compound	symmetry	case	functional	density of states within about 0.2 eV of the Fermi level [states/eV per atom]
AgCu₂	I4/mmm, No. 139	(110) facet, 3.8 Å thick	vdW-DF-C09	0.360